DFT results

* orthorhombic strontium calcium oxide (Sr2CaO3) (Fddd): HSE06 calculated min. direct gap 4.89 eV, calculated SOC-corrected band gap 4.87 eV
* rhombohedral sodium cerium zirconium nitride (NaCeZr2N4) (R-3m): PBEsol mean atomic volume 13 Å³ per atom
* tetragonal strontium lead fluoride (Sr5Pb3F) (I4/mcm): r2SCAN mean atomic volume 34 Å³ per atom
* hexagonal LiBC (P-6m2): r2SCAN+rVV10 magnetic moment per atom 0.0 Bohr magnetons per atom
* monoclinic Gd6Al9SiO23N (C2): HSE06 calculated Eg 4.2 eV
* Th2Ni11Zn6 (R-3m), (10-11) surface: PET-MAD E_ads(N2, molecular) (MLIP energies and geometries) -0.95 eV
* AgMnPd14S16 (C2): r2SCAN formation energy from the elements -0.5 eV per atom
* triclinic Cr4O5F2 (P1): r2SCAN+U+rVV10 B0 99 GPa
* tetragonal Ni(BF4)F (P4/n): r2SCAN+U mean atomic volume 11 Å³ per atom
* β-GaS (P63/mmc): the study of doping limits (r2SCAN+rVV10, against HSE06's band edges) p-type doping limit above the VBM -0.50 eV, n-type pinning energy below the CBM -0.17 eV, larger of the doping-limit offsets EC − E_lim(n) and E_lim(p) − EV -0.17 eV
* orthorhombic zinc beryllium oxide (ZnBe2O3) (Cmc2_1): r2SCAN B0 197 GPa
* rhombohedral sodium protactinium oxide (NaPa3O8) (R-3m): r2SCAN+rVV10 calculated min. direct gap 3.41 eV
* Ca3SiO (Pm-3m): r2SCAN density 2.64 g/cm^3, formation energy with respect to competing phases -25 meV per atom, cohesive energy 4.39 eV per atom
* UPt6Ga (Cmmm): r2SCAN mean atomic volume 16 Å³ per atom
* triclinic strontium lead copper sulfide (SrPb5Cu2S7) (P1): r2SCAN density 6.66 g/cm^3, formation energy with respect to competing phases 34 meV per atom, cohesive energy 3.73 eV per atom
* orthorhombic intermetallic Pd5Tl3 (Pmma), neutral Pd vacancy (V(Pd)): r2SCAN total magnetic moment difference (cell with one vacancy minus perfect cell) 0.00 μB
* orthorhombic Cs4Rb2C32Te9 (Pmm2): r2SCAN+rVV10 density 3.78 g/cm^3, cohesive energy 6.08 eV per atom, D(EF) 0.106 per eV per atom
* Pd2Cu8AgAu13 (Cmm2), (111) surface: r2SCAN surface energy 1.2 J/m2
* tetragonal calcium magnesium selenide (CaMgSe2) (P4/mmm): r2SCAN+rVV10 density 3.97 g/cm^3, cohesive energy 4.20 eV per atom
* orthorhombic rubidium barium silicide (RbBa3Si4) (Pmmn): r2SCAN+rVV10 specific surface energy of the easiest face in its most favourable termination 0.19 J/m2
* K2PbSnBr2Cl4 (P1), (-111) surface: r2SCAN+rVV10 surface energy 0.2 J/m2
* PbTh2O5 (P4/nmm), N on O's site: r2SCAN+rVV10, against HSE06's band edges donor level below the CBM 2.25 eV, acceptor ionisation energy (EA − EV) 1.28 eV, depth of the deepest N level 1.28 eV
* orthorhombic Nb2GaGe2Si (Pmma): r2SCAN calculated Eg 0.0 eV
* CdV2O4(OH)2 (Pnma): r2SCAN density 4.59 g/cm^3, formation energy with respect to competing phases 32 meV per atom, cohesive energy 4.87 eV per atom